DFT results

Task: estimate the rev-vdW-DF2 result for thiophene adsorbed on bare Rh(111) (coverage 1.01 per nm², intact) (remark: the same calculation in r2SCAN+rVV10 missed its lab check; at best metastable, as a reacted form is lower in r2SCAN+rVV10).
Answer: Ead (negative values indicate attraction to the surface) -2.64 eV

Task: estimate the HSE06 on r²SCAN geometries result for an O atom (of a hydroxyl; neighbours In at 2.19 Å (which has 5 O), In at 2.19 Å (6 O), In at 2.30 Å (5 O); H at 0.974 Å; 0.97 Å from the defect) at an O vacancy holding two H (charge +2; as one H on metal and a hydroxyl; the missing O was bonded to 2 In and 1 Zn; nearest metals In at 2.1 Å, Zn at 2.1 Å, In at 2.2 Å, Ga at 2.9 Å and Zn at 3.4 Å) in a-InGaZnO4 (cooling rate 3 K/ps) (remark: such values missed their lab check; a learned potential made the glass).
Answer: ¹⁷O quadrupolar coupling constant C_Q -5.61 MHz and asymmetry parameter η of the electric field gradient tensor 0.25

Task: estimate the PBE0-D3(BJ)//ωB97X-D3(BJ) result for an intermediate local minimum on the potential energy surface of the gas-phase protolysis SiH3N(CH3)2 + HI → SiH3I + HN(CH3)2 (singlet, whose only reacting bonds are the old Si-N and the new H-N) (remark: not checked against measurements).
Answer: relative enthalpy at 298 K (vs. separated reactants) -46.9 kJ mol⁻¹

Q: What does r²SCAN on HSE06 geometries give for Au at the Si position (Au_Si) in alpha-quartz silica (space group No. 154) (charge -2, spin 1/2, about C1 symmetry, nucleus: O with 1 Si at 1.56 Å and 1 Au at 2.22 Å, 2.22 Å from the atom with the most spin) (remark: the sign means little, as η is near 1)?
A: The CQ(¹⁷O) is -3.95 MHz.